With WC, we obtain for rock-salt lutetium bismuthide(001) surface (9.2 Å film) a WF of 3.75 eV.
With DFT (r2SCAN), we obtain for monoclinic ZrTi2GeO8 (Pm, no. 6) a mean Ti–neighbor distance (5 nearest neighbors) of 1.904 Å.
With DFT (PBE), we obtain for monoclinic MnSnAs2O8 (C2/m, no. 12) a lattice parameter a of 8.383 Å, a b-axis length of 5.617 Å, a length of lattice vector c of 6.925 Å, a ρ of 4.602 g/cc, a mean nearest-neighbour (NN) spacing of 1.771 Å and an angle between the a and c axes of the conventional cell of 92.42 degrees.
With DFT (PBEsol), we obtain for a Cl atom occupying a Te lattice site in monoclinic BaSeTe (Cc, no. 9) (12.5% Cl) a lattice parameter a of 10.09 Å, a b-axis length of 5.037 Å, a length of lattice vector c of 9.488 Å, a mean shortest interatomic distance from the doping site of 3.040 Å and a relative change in volume per atom of -2.026 %.
With DFT (r2SCAN), we obtain for a P atom occupying a Sb lattice site in cubic aluminum antimonide (F-43m, no. 216) (1 in 16) a substitution energy of -0.60 eV.
Calculations on a neutral vacancy on the Mo sublattice (next to 3 S and 3 Te) in trigonal WMoS2Te2 (P3m1, no. 156) (36-atom cell) with rev-vdW-DF2 yield a mean radial shift ⟨Δr⟩ of the defect's first neighbours (negative if inward) of 0.002 Å and a maximum change in position of a host atom of 0.246 Å.
With DFT (PBE), we obtain for orthorhombic TiFeB2(100) surface (Pmn21, no. 31) (9.1 Å film) (remark: not the ground state) a D(E) averaged from about 0.2 eV below to about 0.2 eV above EF of 0.584 states/eV per atom, a DOS spin polarization near EF of -6.77 % and a largest on-site spin moment of 1.103 μB.
Calculations on orthorhombic WMoGeSi3 (Amm2, no. 38) with PET-MAD-S 1.6 (machine-learned potential) yield a ΔHf of -0.26 eV per atom.
Calculations on triclinic B3C6PN2 (P1, no. 1) with DFT (r2SCAN) yield an atomic volume of 6.7 Å3/atom.
With DFT (PBEsol), we obtain for hexagonal BaSr2Cl6 (P-6, no. 174) an average high-frequency dielectric constant of 3.415, a n_avg (long-wavelength limit, mean over directions) of 1.848 and a birefringence Δn (ne − no) of -0.026.
With optB88-vdW, we obtain for a Pt atom occupying a Ni lattice site (next to 4 Ni) in τ-Ni23B6 (1 in 23) (remark: doubtful: it includes the strain energy of another functional's geometry) a substitution energy of -0.35 eV.
With DFT (PBEsol), we obtain for SnSiGeO6 (P1) (remark: doubtful) a harmonic average of the effective mass of holes over crystal directions of 3.875 m₀.